Computed values

ωB97M-V//r²SCAN+rVV10 run on fluorinated m-ZrO₂(1̄11) with 18.0 F/nm², reaction Zr(py)2* + 4 F* → Zr vacancy + ZrF4(py)2(g) (py = pyridine) at a top Zr atom (originally bonded to 6 F; already out on the surface, 6.4 Å from its lattice site), rebuilt surface, 1.33 nm² simulation cell (remark: not checked against measurements; crowded by its periodic images; includes a rearrangement of the surface; the surface has many rebuilt forms, and lower ones may exist; the surface is metastable, as it has a lower form) finished: desorption energy of the etch product = 4.02 eV
RPBE//r²SCAN+rVV10 run on 4H-SiC(000-1), with one H on each top C atom, after replacing 12.2 H per nm² by Cl, reaction H(surface) + HCl(g) → Cl(surface) + H2(g), 0.98 nm² cell (remark: r2SCAN+rVV10 missed its lab check on metals; a rebuilt layer, which a real surface needn't reach; on the hexagonally stacked one of this polytype's two terraces) finished: mean reaction energy (from zero up to this coverage) = 1.16 eV, mean reaction energy (from 9.2 per nm² up to this coverage) = 0.69 eV